Computed values

With GGA-PBEsol, we obtain for anatase-structured TiO2 ((112) film at +3% biaxial strain, space group C2/c) (remark: not checked against measurements) a calculated energy band gap of 2.11 eV.
Calculations on TiO2 (anatase, 12 f.u.) with 1 of the Ti sites occupied by Ba and 1 of the O sites vacant (lowest arrangement found, stress-free, space group P1) with GGA-PBEsol (remark: not checked against measurements; the anatase cell is partly reconstructed) yield a calculated energy band gap of 2.65 eV.
With HSE06 on r2SCAN+rVV10 geometries, we obtain for the polar Pca2₁ phase of HfO2 with 6.25 cat.% B and compensating vacancies on 1.56% of O sites (stress-free, one quasi-random Hf30B2O63 cell, uniform polarization reversal through the tetragonal structure) (remark: the tetragonal structure is distorted) a calculated energy band gap (at the transition state) of 5.78 eV.
Calculations on the non-polar orthorhombic Pbcn polymorph of HfO2 with 3.12 cat.% Si and uncompensated vacancies on 3.12% of O sites (stress-free, one quasi-random Hf31SiO62 cell) with HSE06 on r2SCAN+rVV10 geometries (remark: not checked against measurements) yield a calculated energy band gap (counting any defect levels) of 1.99 eV.
Calculations on Zr-doped layered hexagonal AlN with charge-compensating cation vacancies (Zr on 12.5%, vacancies on 4.17% of cation sites), layers held flat (stress-free, one quasi-random Al40Zr6N48 cell) with HSE06 on r2SCAN+rVV10 geometries (remark: this method missed its lab check) yield a calculated energy band gap (counting any defect levels) of 3.33 eV.
Calculations on the 8-formula-unit SrTiO3 perovskite supercell with 4 Ca substituted for Sr (one quasi-random cell, (001) film at 0% biaxial strain, space group Pm) with HSE06 on r2SCAN+rVV10 geometries (remark: not checked against measurements; for one orientation of the dopants) yield a calculated energy band gap of 3.59 eV.
With LDA, we obtain for perovskite SrTiO3 with 3 Zr for Ti in 8 formula units (one quasi-random cell, stress-free, space group P1) (remark: not checked against measurements) a calculated energy band gap of 2.32 eV.
With HSE06 on r2SCAN+rVV10 geometries, we obtain for the polar Pca2₁ phase of Hf0.5Zr0.5O2 with 3.12 cat.% Sr and compensating vacancies on 1.56% of O sites (stress-free, one quasi-random Zr16Hf15SrO63 cell, uniform polarization reversal through the tetragonal structure) a calculated energy band gap (at the transition state) of 5.42 eV.
With HSE06 on r2SCAN+rVV10 geometries, we obtain for the polar Pca2₁ phase of Hf0.5Zr0.5O2 with 12.5 cat.% In and compensating vacancies on 3.12% of O sites (stress-free, one quasi-random Hf14Zr14In4O62 cell) (remark: not checked against measurements) a calculated energy band gap (counting any defect levels) of 4.76 eV.
Calculations on polar orthorhombic (Pca21) ZrO2 with Al on 6.25% of the cation sites and compensating vacancies on 1.56% of the O sites ((001) film at 0% biaxial strain, one quasi-random Zr30Al2O63 cell, lowest unconstrained path found for polarization reversal in 32 formula units) with HSE06 on r2SCAN+rVV10 geometries yield a calculated energy band gap (at the transition state) of 5.07 eV.
With GGA-PBEsol, we obtain for antipolar orthorhombic (Pbca) ZrO2 with Si on 12.5% of the cation sites, with the dopants filling adjacent cation planes in turn, normal to the polar phase's b axis (stress-free, Zr28Si4O64 cell) (remark: not checked against measurements) a calculated energy band gap (counting any defect levels) of 3.21 eV.
With HSE06 on r2SCAN+rVV10 geometries, we obtain for La-substituted wurtzite Al0.67Sc0.33N (8.33% cation-site substitution) ((0001) film at -1% biaxial strain, one quasi-random Al28Sc16La4N48 cell, uniform polarization reversal through the layered hexagonal structure) a calculated energy band gap (at the transition state) of 2.17 eV.
Calculations on rocksalt MgO with 3 Mg replaced by Be in a supercell of 16 formula units (one quasi-random cell, stress-free, space group P1) with HSE06 on r2SCAN+rVV10 geometries (remark: not checked against measurements) yield a calculated energy band gap of 6.24 eV.
Calculations on planar-constrained hexagonal h-AlN with 16.7% of the cations replaced by Mg and 8.33% by Ta (clamped to the wurtzite phase's (0001) plane at -3% biaxial strain, one quasi-random Al36Mg8Ta4N48 cell) with r2SCAN+rVV10 (remark: the same calculation in HSE06 missed its lab check) yield a calculated energy band gap (counting any defect levels) of 0.87 eV.
Calculations on layered hexagonal AlN doped with 50 cat% Sc, held flat (clamped to the wurtzite phase's (0001) plane at -1% biaxial strain, one quasi-random Al24Sc24N48 cell) with HSE06 on r2SCAN+rVV10 geometries (remark: this method missed its lab check) yield a calculated energy band gap (counting any defect levels) of 2.00 eV.
With GGA-PBEsol, we obtain for In-substituted wurtzite AlN (4.17% cation-site substitution) (stress-free, one quasi-random Al46In2N48 cell) (remark: the same calculation in HSE06 missed its lab check) a calculated energy band gap (counting any defect levels) of 3.72 eV.
With rev-vdW-DF2, we obtain for WCl5 (tungsten(V) chloride) (C2/m, #12) (remark: open d shells are described poorly without a U; on a k-mesh that can miss the band edges) a calculated energy band gap of 0.00 eV.
With r2SCAN+rVV10, we obtain for zb-AlN:Mg,Mo with Mg on 25% and Mo on 8.33% of cation sites (stress-free, one quasi-random Al32Mg12Mo4N48 cell) (remark: the same calculation in HSE06 missed its lab check) a calculated energy band gap (counting any defect levels) of 0.94 eV.
Calculations on tetragonal (P42/nmc) HfO2 with Zr on 50% of the cation sites (stress-free, one quasi-random Hf16Zr16O64 cell) with GGA-PBEsol yield a calculated energy band gap (counting any defect levels) of 4.23 eV.
Calculations on monoclinic (P21/c) Hf0.5Zr0.5O2 with Sn on 6.25% of the cation sites and uncompensated vacancies on 3.12% of the O sites (stress-free, one quasi-random Hf15Zr15Sn2O62 cell) with HSE06 (remark: not checked against measurements) yield a calculated energy band gap (counting any defect levels) of 3.86 eV.
Calculations on Lu-substituted wurtzite GaN (50% cation-site substitution) (stress-free, one quasi-random Ga24Lu24N48 cell, uniform polarization reversal through the layered hexagonal structure) with HSE06 on r2SCAN+rVV10 geometries yield a calculated energy band gap (at the transition state) of 2.22 eV.
Calculations on hafnium-doped wurtzite AlN (6.25% of the cation sites) with 2.08% compensating cation vacancies (stress-free, one quasi-random Al44Hf3N48 cell) with HSE06 on r2SCAN+rVV10 geometries (remark: this method missed its lab check) yield a calculated energy band gap (counting any defect levels) of 3.91 eV.
With LDA, we obtain for polar orthorhombic (Pca21) ZrO2 with Ce on 6.25% of the cation sites ((111) film at -1% biaxial strain, one quasi-random Zr30Ce2O64 cell) (remark: not checked against measurements) a calculated energy band gap (counting any defect levels) of 2.18 eV.
With GGA-PBEsol, we obtain for zb-AlN:Mg,Zr with Mg on 8.33% and Zr on 8.33% of cation sites (stress-free, one quasi-random Al40Mg4Zr4N48 cell) (remark: the same calculation in HSE06 missed its lab check) a calculated energy band gap (counting any defect levels) of 2.08 eV.
Calculations on polar orthorhombic (Pca21) ZrO2 with Sn on 3.12% of the cation sites and uncompensated vacancies on 1.56% of the O sites (stress-free, one quasi-random Zr31SnO63 cell) with HSE06 (remark: not checked against measurements) yield a calculated energy band gap (counting any defect levels) of 3.61 eV.
Calculations on polar orthorhombic (Pca21) ZrO2 with Ba on 3.12% of the cation sites and compensating vacancies on 1.56% of the O sites ((111) film at -3% biaxial strain, one quasi-random Zr31BaO63 cell, uniform polarization reversal with oxygen crossing the cation planes, through Pbcm) with HSE06 on r2SCAN+rVV10 geometries yield a calculated energy band gap (at the transition state) of 5.04 eV.
With r2SCAN+rVV10, we obtain for the 180° domain wall on (21-30) in wurtzite SiC (an IDB* with a kink every 2½ cells, whose step moves those kinks, at -4% biaxial strain across the polar axis) (remark: not checked against measurements; small changes of the gap are unreliable) a calculated energy band gap (of a single domain, on the supercell's k-mesh) of 2.11 eV, a calculated energy band gap (with the walls, on the supercell's k-mesh) of 2.29 eV, a valence band maximum referenced to the monodomain VBM of -0.05 eV and a CBO relative to a single domain of 0.13 eV.
With HSE06 on r2SCAN+rVV10 geometries, we obtain for ZrO2 (Pca2₁) doped with Ti at 6.25% of the cation sublattice ((001) film at -2% biaxial strain, one quasi-random Zr30Ti2O64 cell, lowest unconstrained path found for polarization reversal in 32 formula units) a calculated energy band gap (at the transition state) of 4.75 eV.
Calculations on wurtzite ZnO with Na on 25% of the cation sites and Ga on 25% of the cation sites (stress-free, one quasi-random Zn24Na12Ga12O48 cell) with HSE06 on r2SCAN+rVV10 geometries (remark: this method missed its lab check) yield a calculated energy band gap (counting any defect levels) of 1.59 eV.
With HSE06 on r2SCAN+rVV10 geometries, we obtain for polar orthorhombic (Pca21) HfO2 with In on 3.12% of the cation sites and Ta on 3.12% of the cation sites (stress-free, one quasi-random Hf30InTaO64 cell, lowest unconstrained path found for polarization reversal in 32 formula units) a calculated energy band gap (at the transition state) of 5.43 eV.
With HSE06 on r2SCAN+rVV10 geometries, we obtain for Zn/Ta co-doped rocksalt GaN with 16.7% Zn and 8.33% Ta on the cation sites (stress-free, one quasi-random Ga36Zn8Ta4N48 cell) (remark: this method missed its lab check) a calculated energy band gap (counting any defect levels) of 2.34 eV.
With HSE06, we obtain for monoclinic (P21/c) Hf0.5Zr0.5O2 with Sn on 18.8% of the cation sites (stress-free, one quasi-random Hf13Zr13Sn6O64 cell) (remark: not checked against measurements) a calculated energy band gap (counting any defect levels) of 5.12 eV.